* clean (100) surface of TiN, Mo(CO)6 adsorbed on a full inhibitor layer of (dimethylamino)dimethyl(octyl)silane (bound by SiMe2(nOct)(NMe2) → SiC12H28N* + ½ H2; 1.1 per nm²), less one molecule per cell,, 1.78 nm² cell: r²SCAN+rVV10 (remark: not checked against measurements; its electronic state is in doubt) E_ads of the molecule (negative = bound) -1.83 eV
* amorphous HfO2 with 6.7×10¹⁴ OH/cm², tetrakis(dimethylamido)hafnium adsorbed on a full inhibitor layer of 1-octanethiol (bound by OctSH + OH* → C8H17S* + H2O; 4.2 per nm²), less one molecule per cell,, 1.19 nm² cell: HSE06-D3(BJ)//r²SCAN+rVV10 (remark: not checked against measurements; one patch of a glass that a learned potential made) E_ads of the molecule (negative = bound) -0.77 eV
* bare Ru(0001), bis(ethylcyclopentadienyl)ruthenium adsorbed on a full inhibitor layer of CF3C2H4SH (bound by CF3C2H4SH → C3H4SF3* + ½ H2; 5.7 per nm²), 1.57 nm² cell: optB88-vdW//r²SCAN+rVV10 (remark: not checked against measurements) E_ads of the molecule (negative = bound) -0.75 eV
* amorphous SiO2 with 4.1×10¹⁴ OH/cm², MoO2Cl2 adsorbed on a full inhibitor layer of octylphosphonic acid (bound by OctPO3H2 + OH* → PC8H18O3* + H2O; 4.1 per nm²), 1.45 nm² cell: ωB97M-V//r²SCAN+rVV10 (remark: not checked against measurements; one patch of a glass that a learned potential made; the slab has a lower form) E_ads of the molecule (negative = bound) -0.56 eV
* pristine W(110), H2O adsorbed on a full inhibitor layer of C6H6 (bound by C6H6 → C6H5* + ½ H2; 2.7 per nm²), 1.48 nm² cell: r²SCAN+rVV10 (remark: this method missed its lab check on layers' densities and losses; includes a rearrangement of the surface) E_ads of the molecule (negative = bound) -0.39 eV
* pristine Cu(111), dimethylbis(methylcyclopentadienyl)hafnium adsorbed on a full inhibitor layer of aniline (bound by aniline → C6H6N* + ½ H2; 5.4 per nm²), 1.48 nm² cell: rev-vdW-DF2//r²SCAN+rVV10 (remark: not checked against measurements) E_ads of the molecule (negative = bound) -0.46 eV